When CuAg4 (P4/nmm) is calculated with r2SCAN meta-GGA, the average volume per atom is 16.1 Å^3/atom.
We ran r2SCAN meta-GGA on Ba8SrCa3W4O24 (P-1) and found that its average volume per atom is 15.1 Å^3/atom.
When Ra2HfSe4 (I4/mmm) is calculated with r²SCAN+rVV10, the average volume per atom is 31.9 Å^3/atom.
When Rh2PtInB (P4/mmm) is calculated with r2SCAN meta-GGA, the average volume per atom is 14.2 Å^3/atom.
When Cs3CePm2S6 (C2/m) is calculated with r²SCAN+rVV10, the average volume per atom is 30.7 Å^3/atom.
When K2CdPo2 (Ibam) is calculated with r²SCAN+rVV10, the average volume per atom is 39.8 Å^3/atom.
When VRh4Zn2In (P4/mmm) is calculated with r2SCAN meta-GGA, the average volume per atom is 14.1 Å^3/atom.
We ran r2SCAN meta-GGA on MnCoAlSi (Pmmm) and found that its average volume per atom is 11.1 Å^3/atom.